According to GGA-PBEsol, randomly distributed H_N substitutional defects in HfN [#225] (2.9 defects per 100 lattice sites, i.e. 6% of the N sublattice) has a typical d_NN(H–H) of 4.74 Å, a typical d_NN(H→N) of 3.17 Å, a typical d_NN(H→Hf) of 2.24 Å, a typical d_NN(N–N) of 3.15 Å, a typical d_NN(N→Hf) of 2.23 Å and a typical d_NN(Hf–Hf) of 3.15 Å.